| formula | space group | theory | remark | formation energy [eV per atom] |
|---|---|---|---|---|
| Ba$_2$TiRuO$_6$ | Pmm2, orthorhombic | revTPSS | doubtful: it includes the strain energy of another functional's geometry | -2.4 |